Simulation summary

SrPdIn2Sn in I4mm; DFT-r2SCAN; ε2 at 0.5 eV excluding the intraband (Drude) term 21; ε2 at 0.75 eV excluding the intraband (Drude) term 13; ε2 at 1 eV excluding the intraband (Drude) term 11; ε2 at 1.25 eV excluding the intraband (Drude) term 19; ε2 at 1.5 eV excluding the intraband (Drude) term 18; ε2 at 2 eV excluding the intraband (Drude) term 29
tetragonal Ba2In3GaAl4 in P-4m2, No. 115; DFT-r2SCAN; 5p orbital population per Ba atom (occupied states) 5.9; occupied Ba 5p band centre relative to EF -13.93 eV; 5s orbital population per In atom (occupied states) 1.1; occupied In 5s band centre relative to EF -6.11 eV; 5p orbital population per In atom (occupied states) 2.5; occupied In 5p band centre relative to EF -2.87 eV
tetragonal YTiGe in P4/nmm, No. 129; DFT-r2SCAN; bulk resistivity times mean free path along the axis where the product is largest 64.2 ×10⁻¹⁶ Ω m²; charge-current spin polarization Pj -15 %
Mn2GeTe2F2 in P-4m2; DFT-r2SCAN; 3d orbital population per Mn atom (occupied states) 5.3; occupied Mn 3d band centre relative to the VBM -3.80 eV; 4s orbital population per Ge atom (occupied states) 1.9; occupied Ge 4s band centre relative to the VBM -7.58 eV; 4p orbital population per Ge atom (occupied states) 2.0; occupied Ge 4p band centre relative to the VBM -3.61 eV
tetragonal Sr3Cu2O4F2 in I4/mmm, No. 139; r²SCAN+U; formation energy per atom -2.58 eV per atom
monoclinic Ti2MoC2 in C2/m, No. 12; DFT-r2SCAN; plasma frequency ωp 3.39 eV; r.m.s. Fermi speed 3.16 ×10⁵ m/s; λ × ρ0 15.0 ×10⁻¹⁶ Ω m²; plasma frequency along the direction where it is lowest 2.97 eV; largest principal value of ωp 3.61 eV; electrical resistivity times electron mean free path (ρ·λ) for transport along the best axis 12.2 ×10⁻¹⁶ Ω m²
monoclinic Li3CuHf2Se6 in C2/m, No. 12; DFT-HSE06; computed band gap Eg 1.33 eV
triclinic C24H32N10NiO10 in P-1, No. 2; r²SCAN+rVV10; volume 8.9 Å^3/atom
tetragonal CaLa2Ag3 in P4/mmm, No. 123; DFT-r2SCAN; absolute value of eQV_zz/h at the lanthanum nucleus 19.0 MHz; La NQR frequency ν_NQR (highest line) 4.07 MHz
orthorhombic Y2Ir2Ga in Immm, No. 71; DFT-r2SCAN; EFG tensor eigenvalue Vzz for Y -7.29 ×10²¹ V/m²; (Vxx − Vyy)/Vzz at the Y site 0.36; EFG tensor eigenvalue Vzz for Ga 13.7 ×10²¹ V/m²; (Vxx − Vyy)/Vzz at the Ga site 0.56; absolute value of eQV_zz/h at the gallium nucleus 56.5 MHz; Ga NQR frequency ν_NQR (highest line) 29.7 MHz
monoclinic TaTe2Cl2 in C2/m, No. 12; DFT-HSE06; computed min. direct gap 0.61 eV; computed energy gap including spin-orbit interaction 0.60 eV; computed lowest direct energy gap with spin–orbit effects 0.65 eV
monoclinic La2Pt6Sn in C2/m, No. 12; DFT-r2SCAN; L* value 78; CIE 1976 a* coordinate 2; CIELAB yellow-blue coordinate b* 4; chroma C* 5
tetragonal Ba4AgZn in P4/mmm, No. 123; r²SCAN+rVV10; volume 42.7 Å^3/atom
trigonal BiNiV2O8 in P-3m1, No. 164; DFT-HSE06; computed band gap Eg 0.94 eV
orthorhombic Sc6RhAl5 in Cmmm, No. 65; DFT-r2SCAN; C11 182 GPa; C12 6.9 GPa; C13 81.0 GPa; C22 186 GPa; C23 74.9 GPa; C33 116 GPa
orthorhombic NbPdP in Pnma, No. 62; DFT-r2SCAN; formation energy per atom -0.73 eV per atom